We ran BEEF-vdW on the point defect V(Cu)^{×} in CuTiSb (I4/mmm) (30-atom supercell, referenced to the pure elements) (remark: doubtful: it includes the strain energy of another functional's geometry) and found that its formation energy is 0.35 eV. When the point defect Se(i)^{×} in K2B2Se7 (P-1) (44-atom supercell, referenced to the pure elements) is calculated with HSE06 (remark: doubtful: it includes the strain energy of another functional's geometry), the formation energy is 1.15 eV. When the point defect Pt(Al)^{×} in Al2PtSr (R-3m) (32-atom supercell, referenced to the pure elements) is calculated with r2SCAN+rVV10 (remark: doubtful), the formation energy is -0.31 eV. We ran PET-MAD-S 1.6 (machine-learned potential) on the point defect Te(Se)^{×} in BaTeSe2 (C2/c) (32-atom supercell, referenced to the pure elements) and found that its formation energy is 0.41 eV. We ran TM on a neutral Pd vacancy (site 2 of 4) in Ca2ZrPd9 (P4/mmm) (24-atom cell, from the pure elements) (remark: doubtful: it includes the strain energy of another functional's geometry) and found that its formation energy is 1.17 eV. When the point defect Rh(Zn)^{×} in ZnRh2Ba (R3m) (32-atom supercell, referenced to the pure elements) is calculated with HSE06 (remark: doubtful: it includes the strain energy of another functional's geometry), the formation energy is 0.94 eV. We ran LDA on a neutral O interstitial in MgCd2Zn5O8 (Pm) (32-atom cell, from the pure elements) (remark: doubtful: it includes the strain energy of another functional's geometry) and found that its formation energy is 0.99 eV. We ran PBEsol on the point defect Ga(Mg)^{×} (site 2 of 7) in SnGaMg14 (Amm2) (32-atom supercell, referenced to the pure elements) and found that its formation energy is -0.15 eV. We ran r2SCAN+SOC on the point defect V(Sn)^{×} in SnCuSb (P3m1) (27-atom supercell, referenced to the pure elements) (remark: doubtful: it includes the strain energy of another functional's geometry) and found that its formation energy is 0.73 eV. When the point defect Mo(Se)^{×} (next to 2 Mo and 1 W) in a sheet of VMoWSe6 (27-atom supercell, referenced to the pure elements) is calculated with r²SCAN (remark: doubtful), the formation energy is 4.15 eV. When the point defect Nb(Ti)^{×} in Nb4TiC4 (I4/m) (36-atom supercell, referenced to the pure elements) is calculated with PBEsol, the formation energy is 0.59 eV. We ran LDA on a neutral S-on-Sn antisite in Nb3SnS6 (P6322) (40-atom cell, from the pure elements) (remark: doubtful: it includes the strain energy of another functional's geometry) and found that its formation energy is 2.16 eV.